First-principles data

Task: estimate the PBE result for P_Te (next to 1 Cd and 3 Zn) in ordered Cd0.4Zn0.6Se0.4Te0.6 (space group R3m) (P doping level: 11.1%) (remark: doubtful).
Answer: cell length c 53.79 Å